Simulation summary

With GGA-PBEsol, we obtain for CoPt$_{3}$Ni$_{3}$ (11-20) (space group R3m) (film 6.6 angstroms in thickness) a mean nearest-neighbor separation of 2.419 angstrom, a slab thickness d between the centres of the outermost atoms of 5.333 angstrom and a shortest interatomic contact of 2.309 angstrom. With r²SCAN, we obtain for Ca$_{4}$ZnAl (110) (space group P4/mmm) (film 7.8 angstroms in thickness) a mean nearest-neighbor separation of 3.149 angstrom, a slab thickness d between the centres of the outermost atoms of 5.373 angstrom and a shortest interatomic contact of 3.047 angstrom. Calculations on ordered Mg$_{2}$PtIn$_{0.5}$Al$_{0.5}$ (11-20) (space group P-6m2) (film 6.7 angstroms in thickness) with r²SCAN yield a mean nearest-neighbor separation of 2.648 angstrom, a slab thickness d between the centres of the outermost atoms of 5.033 angstrom and a shortest interatomic contact of 2.416 angstrom. Calculations on the (110) surface of Ti5Ru (space group P4/mmm) (6.4 Å film) with r²SCAN yield a mean nearest-neighbor separation of 2.648 angstrom, a slab thickness d between the centres of the outermost atoms of 4.261 angstrom and a shortest interatomic contact of 2.571 angstrom. With r²SCAN, we obtain for HfTi$_{5}$In$_{6}$ (001) (space group Immm) (film 19.0 angstroms in thickness) a mean nearest-neighbor separation of 2.958 angstrom, a slab thickness d between the centres of the outermost atoms of 17.32 angstrom and a shortest interatomic contact of 2.883 angstrom. With HSE06, we obtain for the (100) surface of HfGeO4 (space group P4/nbm) (10.2 Å film) a mean nearest-neighbor separation of 1.836 angstrom, a slab thickness d between the centres of the outermost atoms of 9.533 angstrom and a shortest interatomic contact of 1.773 angstrom. Calculations on Ni$_{3}$AgAl$_{4}$ (110) (space group P4/mmm) (film 4.1 angstroms in thickness) with r²SCAN yield a mean nearest-neighbor separation of 2.472 angstrom, a slab thickness d between the centres of the outermost atoms of 2.245 angstrom and a shortest interatomic contact of 2.390 angstrom. With GGA-PBEsol, we obtain for the (111) surface of Mn (space group Pm-3n) (4.1 Å film) (remark: doubtful) a mean nearest-neighbor separation of 2.318 angstrom, a slab thickness d between the centres of the outermost atoms of 3.789 angstrom and a shortest interatomic contact of 2.283 angstrom.